* nickel monoaluminide (#221), vacancy-mediated migration of Be, substitutional on the Ni site, paired with V_Ni: DFT-r2SCAN (remark: not checked against measurements) Eb(solute–vacancy), with Eb > 0 for attraction 0.02 eV
* ruthenium monosilicide (#221), vacancy-mediated migration of Cd, substitutional on the Si site, paired with V_Si: DFT-r2SCAN (remark: not checked against measurements; may not be converged with the cell's size) Eb(solute–vacancy), with Eb > 0 for attraction -0.24 eV
* tungsten monocarbide (#187), vacancy-mediated migration of Ge, substitutional on the C site, paired with V_C: RPBE on r²SCAN geometries (remark: not checked against measurements) Eb(solute–vacancy), with Eb > 0 for attraction 0.21 eV
* niobium diboride (#191), vacancy-mediated migration of W, substitutional on the Nb site, paired with V_Nb: PBEsol on r²SCAN geometries (remark: not checked against measurements) Eb(solute–vacancy), with Eb > 0 for attraction 0.17 eV